TiZrPb₂O₆ (Pmm2), -1% uniaxial strain along [001]
functional: DFT-PBE
longest distance from Pb to its first shell of neighbours: 2.565 Å
mean transverse strain: 0.254 %

Ti₂ZrPb₃O₉ (Cmmm), at 5 GPa
functional: DFT-r2SCAN
longest distance from Pb to its first shell of neighbours: 2.987 Å
change in volume: -2.728 %